Calculated properties

At the rev-vdW-DF2 level, CH3(ads) on Pt(111) shows a ΔE_ZPE upon adsorption of 0.16 eV, a q_Bader(ads) of 0.01 e, a work function change upon adsorption at one adsorbate per 1.29 nm² of -0.24 eV and a largest harmonic frequency of the adsorbed species of 3045 cm-1.

At the r2SCAN with semicore states level, an O atom (bonded to 1 In and 3 Zn at 1.90 to 2.16 Å) in amorphous InGaZnO_x (In/Ga/Zn molar ratio 2/1/3) (pristine structure from quench run 2) (remark: such values missed their lab check; a learned potential made the glass) shows a ¹⁷O quadrupole coupling C_Q (eQV_zz/h) of 3.35 MHz.